DFT results

Mg3ZnTa2O9 in P3c1, no. 158; r²SCAN+rVV10; magnetic moment per atom 0.0 Bohr magnetons per atom
BaSrAl4 in F-43m; GGA-PBE; magnetic moment per atom 0.0 Bohr magnetons per atom
Tl4HfTe4 in R-3, no. 148; r²SCAN+rVV10; magnetic moment per atom 0.0 Bohr magnetons per atom
TiWO2(PO4)2 in P4/n, no. 85; r²SCAN+rVV10; magnetic moment per atom 0.0 Bohr magnetons per atom
GdHfH4 in P4/mmm; r²SCAN; magnetic moment per atom 1.2 Bohr magnetons per atom
Sr2NbN3 in Cmc21; GGA-PBE; magnetic moment per atom 0.0 Bohr magnetons per atom
Ba2VN3 in Cmce, no. 64; r²SCAN+rVV10; magnetic moment per atom 0.0 Bohr magnetons per atom
Cs2Zr2O5 in C2/m, no. 12; r²SCAN+rVV10; magnetic moment per atom 0.0 Bohr magnetons per atom
TiNiGe in Pnma, no. 62; r²SCAN; magnetic moment per atom 0.0 Bohr magnetons per atom
Lu5YNiCu3 in P4mm; r²SCAN (remark: the magnetic order is undecided); magnetic moment per atom 0.0 Bohr magnetons per atom
SrPd3Ga2 in P6/mmm; GGA-PBEsol; magnetic moment per atom 0.0 Bohr magnetons per atom
BiPO4 in Cm, no. 8; r²SCAN; magnetic moment per atom 0.0 Bohr magnetons per atom